Simulation summary

formula & symmetry & system & functional & remark & result \\
\hline
trigonal Ni2Al3 & P-3m1 & Ni-site Co (Co_Ni) & r2SCAN + defect scattering theory & not checked against measurements & residual resistivity in the dilute limit (averaged over directions) 1.85 μΩ cm per at.%; residual resistivity in the dilute limit (along a) 1.45 μΩ cm per at.%; residual resistivity in the dilute limit (along c) 2.64 μΩ cm per at.% \\
silicon & - & In–Si complex (In_Si–Si_i), charge 0, spin 1/2, about Cs symmetry, nucleus: In with 5 Si at 2.44 to 2.79 Å, part of the defect, 2.52 Å from the atom with the most spin & r2SCAN on HSE06 geometries & probably depends on the cell's size & net spin on the atom (in its Voronoi cell) 0.030 electrons \\
intermediate in the aqueous cleavage of the Si-N bond of Si(NH2)2(OH)-NH2 (a cluster model of silicon nitride) by water & - & 3 further explicit waters, in pure water, associative path; at this point: adduct & B3LYP-D4/C-PCM & - & Si-N distance (bond to the leaving group) 2.037 Å \\
amorphous Si3N4 with surface densities of 4.3 NH2 and 4.3 NH per nm² & - & MoCl5 adsorbed on a full inhibitor layer of dichlorodimethylsilane (bound by SiMe2Cl2 + H* → SiC2H6Cl* + HCl; 2.6 per nm²), 10 Pa gas pressure, 1.16 nm² cell & transition-state theory on r2SCAN+rVV10 & not checked against measurements; its electronic state is in doubt; one patch of a glass that a learned potential made; the slab has a lower form; with estimated vibrations & log10 of the equilibrium fractional coverage by the intact molecule, ignoring reactions (400 °C) -9.0 \\
pristine copper (111) substrate & - & C atom (in C4H13AlN; bonded to 2 H, N and C) of reacted AlH3(NEtMe2) (split into C4H13AlN (on Cu) and H (on Cu)), adsorbed at an areal density of 1.14/nm² & PBEsol ΔSCF on r2SCAN+rVV10 geometries & not checked against measurements; other products may be lower; the hole is probably overscreened in this small cell & core-level C 1s binding-energy shift (relative to C bonded to 2 H, N and C in gaseous AlH3(NEtMe2), after adding the adsorbate-free surface's work function) -0.85 eV \\
Nb2B3 & Cmcm & (110) top surface, current in that plane and perpendicular to [001], single crystal with fully diffuse surfaces & r2SCAN + a Boltzmann size-effect model & not checked against measurements; its bulk resistivity comes from a calculation that missed its lab check & square-wire resistivity at 295 K (5 nm wide) 46.2 μΩ cm; square-wire resistivity at 295 K (10 nm wide) 31.2 μΩ cm; square-wire resistivity at 295 K (20 nm wide) 23.6 μΩ cm \\
Mo→Ni substitution (Mo in place of Ni) at the Σ3 (111)[1-10] symmetric tilt GB in CsCl-structure NiAl & - & 1 solute atom per 0.57 nm² & RPBE & not checked against measurements & Rice-Wang change in the work of separation per solute atom (negative if embrittling) (solute at its most stable site on either fracture surface) 0.09 eV \\
missing oxygen atom near the interface of o-Hf0.5Zr0.5O2(100) on a-SiO2 & - & 1.8 Å into the orthorhombic Hf0.5Zr0.5O2 from interface 1, total charge 0, reaction: the O vacancy + H2 → 2 H on its cations & HISS & one path at one site in one model; an end point may not be fully relaxed; more than one step, with one saddle converged; the path dips below its end; not checked against measurements & reverse barrier 1.78 eV \\
amorphous In-Ga-Zn oxide (In:Ga:Zn = 2:3:1) & - & O atom (neighbours Ga at 1.87 Å (which has 4 O), Zn at 1.93 Å (4 O), Zn at 1.95 Å (4 O), In at 2.41 Å (5 O); 2.82 Å from the defect) at an O vacancy (charge +1; the missing O was bonded to 2 In, 1 Ga and 1 Zn; nearest metals In at 1.9 Å, Zn at 2.2 Å, In at 2.4 Å, Ga at 2.6 Å and Ga at 3.7 Å) & r²SCAN & a learned potential made the glass; it may ionize in a larger cell; this form is never the stable one in HSE06 & net s spin on the atom (in its PAW sphere) 0.012 electrons; net p spin on the atom (in its PAW sphere) 0.051 electrons \\
NiAs-type scandium monotelluride & - & crystal structure from r2SCAN & r2SCAN + Boltzmann transport with a constant mean free path & this method missed its lab check; without dispersion, so weakly bound layers or chains may lie too far apart; so anisotropic that a polycrystal's value can lie far from the mean & apparent carrier density from the size of the mean Hall coefficient at 295 K 3.33 ×10²² cm⁻³; Hall mobility at 295 K per nm of mean free path 0.943 cm²/(V s) \\
β-Ga2O3 & C2/m & C on Ga's site, tetrahedral Ga site, charge +1, C relaxed off the site, no free-carrier scattering, 1e20 defects/cm³ & r2SCAN + T-matrix and Boltzmann transport & this method missed its lab check on dopants that give free carriers; the defect's scattering is probably a little low & mean phonon-defect scattering rate from the force-constant change alone (1.5 THz) 3.3 ns⁻¹; mean phonon-defect scattering rate from the force-constant change alone (2 THz) 10 ns⁻¹; mean phonon-defect scattering rate from the force-constant change alone (3 THz) 71 ns⁻¹; mean phonon-defect scattering rate from the force-constant change alone (4 THz) 92 ns⁻¹; mean phonon-defect scattering rate from the force-constant change alone (6 THz) 120 ns⁻¹ \\
PtO2 adsorbed on Pt(111) & - & - & rev-vdW-DF2 & this method missed its lab check & adsorption energy (negative if bound) -3.01 eV; formation energy (against Pt(s), H2O(g) and H2(g)) 3.12 eV \\
atomic oxygen on cubic fluorite AuAl2(110) at a coverage of one adatom per cell & - & surface cell area 153 Å² & r²SCAN & the bare face reconstructs in this cell & mean Al-O bond length between added atoms and the substrate 1.72 Å \\
4H-silicon carbide & - & C-site Ca (Ca_C), Wyckoff 2b site, 4-fold coordinated by Si, mean neighbour distance 1.88 Å & DD-RSH-CAM & - & distance from the Ca atom to its nearest neighbour, Si (charge +1) 2.41 Å; displacement of the Ca atom from the lattice site (charge +1) 0.95 Å; distance from the Ca atom to its nearest neighbour, C (charge 0) 2.21 Å; displacement of the Ca atom from the lattice site (charge 0) 1.50 Å; distance from the Ca atom to its nearest neighbour, C (charge -1) 2.40 Å; displacement of the Ca atom from the lattice site (charge -1) 0.88 Å \\
B-doped Rh Σ5 (310)[001] symmetric tilt grain boundary (fcc) & - & 1 solute atom per 0.91 nm² & RPBE & only its sign in r2SCAN was checked against measurements & Rice-Wang change in the work of separation per solute atom (negative if embrittling) (solute at its most stable site on either fracture surface) 0.03 eV \\
melt-quenched amorphous InGaZnO4 (quench rate 3 K/ps) & - & O atom (of a hydroxyl; neighbours Zn at 2.04 Å (which has 5 O), Ga at 2.06 Å (5 O), Zn at 2.15 Å (6 O); H at 0.972 Å; 0.97 Å from the defect) at interstitial H (charge -1; as a hydroxyl; nearest metals Zn at 2.5 Å, Zn at 2.6 Å, Ga at 2.7 Å, Zn at 2.8 Å and Ga at 3.2 Å) & LAK ΔSCF on r2SCAN geometries & a learned potential made the glass; metals trap two of the electrons, and in HSE06 such forms are almost never as stable as charge +1; includes a lasting rearrangement of the glass; without the cell's charged background, about 0.2 eV higher per unit of positive charge & core-level O 1s binding-energy shift (relative to its element's mean in the defect-free film) 1.32 eV \\